First-principles data

r²SCAN run on non-crystalline InGaZnO₄ formed by cooling at 270 kelvin per picosecond, O atom (neighbours Ga at 1.92 Å (which has 4 O), Zn at 2.03 Å (4 O), Zn at 2.07 Å (3 O), In at 2.12 Å (5 O); 2.48 Å from the defect) at an O vacancy (charge 0; the missing O was bonded to 2 In and 1 Zn; nearest metals Zn at 1.7 Å, In at 1.9 Å, In at 2.4 Å, Zn at 2.9 Å and Zn at 3.1 Å) (remark: such values missed their lab check; a learned potential made the glass) finished: quadrupole coupling C_Q of ¹⁷O = -2.66 MHz, field-gradient asymmetry η = 0.57